DFT results

formula	symmetry	functional	heat of formation [eV/atom]
hexagonal Al1 Mo1 Ni2	P6$_{3}$/mmc	r²SCAN	-0.18